DFT results

Crystal; Symmetry; System; Theory; Remark; Result
α-cristobalite SiO2(101) with 4.9 single silanols per nm²; -; band of the O-H stretch of hydrogen-bonded OH bonded to Hf and Si (one mode per cell) at the reacting site before the step O-HfCl3* + H2O → O-HfCl2(OH)* + HCl (earlier: HfCl4 binds at O-H and loses Cl as HCl), 1.6 nm² cell; r2SCAN+rVV10; such values missed their lab check in r2SCAN+rVV10; "harmonic wavenumber 3537 cm-1; harmonic frequency ω of the deuterated analog (D for H) 2576 cm-1"
diamond cubic Si; Fd3̄m, cubic; Sb–N complex (Sb_Si–Nᵢ), charge 0, Cs symmetry, local vibrational mode: the 2nd highest of 3; PBEsol at r2SCAN's lattice; -; ω_harm (64-site cell, 1 k-point) 666 cm-1
β-Si3N4(0001) with 6.0 NH2 and 6.0 NH per nm²; -; band of the rock of NH2 bonded to Si (5 modes per cell) at the reacting site before the step N-H* + Hf(NMe2)4 → N-Hf(NMe2)3* + HNMe2, 1.5 nm² cell; rev-vdW-DF2; such values missed their lab check in r2SCAN+rVV10; intensity-weighted ⟨ν̃_harm⟩ 856 cm-1
monoclinic HfO₂; P2₁/c, monoclinic; N–N complex (N_O–N_O), charge +1, at a 3-fold site of O, C1 symmetry, local vibrational mode: the only one, mainly a stretch of N-N; r2SCAN; its lab check passed, but had no case like this; "harmonic wavenumber 1106 cm-1; vibrational frequency in the harmonic approximation with both defect N atoms labeled as ¹⁵N rather than ¹⁴N 1069 cm-1"
hydroxylated α-Al₂O₃(0001) slab bearing 5.1 terminal and 5.1 bridged OH per square nanometer of surface; -; band of the O-H stretch of OH bonded to Al (7 modes per cell), simulation cell of 1.4 nm²; r2SCAN+rVV10; such values missed their lab check in r2SCAN+rVV10; "intensity-weighted ⟨ν̃_harm⟩ 3883 cm-1; anharmonic frequency (Morse estimate) 3697 cm-1; harmonic frequency ω of the deuterated analog (D for H) 2828 cm-1"
4H-SiC; P63mc; interstitial H next to interstitial O, 4H polytype, charge +1, Cs symmetry, local vibrational mode: the 3rd highest of 7, mainly a stretch of C-O; PBEsol at r2SCAN's lattice; -; harmonic wavenumber 1151 cm-1
H-covered In0.5Ga0.5P(001)-2×2; -; "band of the symmetric P-H stretch of PH2 bonded to P (one mode per cell) at the reacting site after the step PH3(g) + H* → PH2* + H2(g) (at a surface P atom; with one H on each dimer), simulation cell of 1.3 nm²"; rev-vdW-DF2; the product may have lower forms; harmonic wavenumber 2279 cm-1
Ge(100)-(2×1), with one OH and one H on each dimer, and every OH on the same side of the row; -; band of the Ge-H stretch of GeH bonded to three Ge (4 modes per cell), 1.3 nm² cell; PBEsol; -; intensity-weighted ⟨ν̃_harm⟩ 2009 cm-1